First-principles data

Crystal; Symmetry; System; Method; Remark; Result
C8H12S4; P-1; -; r²SCAN+D3(BJ); -; hole conductivity effective mass (directional harmonic mean) 2.012 m_0
InAlPAs; Pmm2; 1.5 GPa; DFT (PBEsol); -; hole conductivity effective mass (directional harmonic mean) 0.192 m_0
K4Au2PBi; Amm2; uniaxially strained by -1% along [100]; LAK; doubtful; hole conductivity effective mass (directional harmonic mean) 1.257 m_0
Li2CdSiS3Te; Cm; -; DFT (PBEsol); -; hole conductivity effective mass (directional harmonic mean) 0.915 m_0
Na2AlH5; P4/mmm; -; DFT (PBEsol); -; "hole conductivity effective mass (directional harmonic mean) 0.895 m_0; median energy of optical excitations 6.678 eV"
In2TiF6 (indium titanium fluoride); P-3m1; -; r2SCAN meta-GGA; -; hole conductivity effective mass (directional harmonic mean) 1.857 m_0
AuYO2 (gold yttrium oxide); R-3m; -; r2SCAN meta-GGA; doubtful; hole conductivity effective mass (directional harmonic mean) 0.561 m_0
Sn2Cd3S3Se2; Imm2; -; r2SCAN meta-GGA; -; hole conductivity effective mass (directional harmonic mean) 2.900 m_0
C2H10N2OTe3W; P21/c; -; r²SCAN+D3(BJ); -; hole conductivity effective mass (directional harmonic mean) 1.178 m_0
C4H20Cl6Ir2O6; P-1; -; rev-vdW-DF2; doubtful; hole conductivity effective mass (directional harmonic mean) 7.659 m_0
paraelectric BaAl2O4; -; uniaxially strained by -1.2% along [0001]; MS2; doubtful; hole conductivity effective mass (directional harmonic mean) 2.901 m_0
InGa2Al3P6 (indium gallium aluminum phosphide); R3; -; MS1; -; hole conductivity effective mass (directional harmonic mean) 0.333 m_0
BeCdHgSe3 (beryllium cadmium mercury selenide); P3m1; biaxially strained by -1% in the (0001) plane; MVS; -; hole conductivity effective mass (directional harmonic mean) 0.388 m_0
Mg4Ta2O9 (magnesium tantalum oxide); P321; -; DFT (PBEsol); -; "hole conductivity effective mass (directional harmonic mean) 1.584 m_0; configurational energy relative to the ordered P-3c1 structure containing 50% unlike pairs 134.0 meV per atom"
COSe; R3m; -; rVV10; -; hole conductivity effective mass (directional harmonic mean) 2.158 m_0
YVSe4; I41/a; -; r2SCAN meta-GGA; -; hole conductivity effective mass (directional harmonic mean) 1.135 m_0
CaIn2Te4 (calcium indium telluride); I422; -; DFT-LDA; -; hole conductivity effective mass (directional harmonic mean) 0.455 m_0
C2H8ZnN2O4Te2; P21/c; 8 GPa; r2SCAN meta-GGA; doubtful; hole conductivity effective mass (directional harmonic mean) 0.819 m_0
CuPN2; I-42d; uniaxially strained by -1.6% along [001]; DFT (PBEsol); -; "hole conductivity effective mass (directional harmonic mean) 1.783 m_0; median energy of optical excitations 7.358 eV; ΔE vs. the undeformed cell 1.660 meV per atom; axial stress under uniaxial loading (tensile positive) -3.369 GPa"
YLuC3N6; R3; -; r2SCAN meta-GGA; -; "hole conductivity effective mass (directional harmonic mean) 1.060 m_0; median energy of optical excitations 7.178 eV"
Mg2ZrGeO6; R3; -; TPSS; doubtful; hole conductivity effective mass (directional harmonic mean) 2.650 m_0
GeS2; I-42d; biaxially strained by +2% in the (100) plane; DFT-LDA; doubtful; hole conductivity effective mass (directional harmonic mean) 1.164 m_0
BaSrGa4O8 (barium strontium gallium oxide); P1; -; r2SCAN meta-GGA; -; hole conductivity effective mass (directional harmonic mean) 1.375 m_0
ScTaO4 (scandium tantalum oxide); P21; +1.5% [100]/[010] shear strain; DFT-LDA; doubtful: the cell may not be fully relaxed; hole conductivity effective mass (directional harmonic mean) 3.403 m_0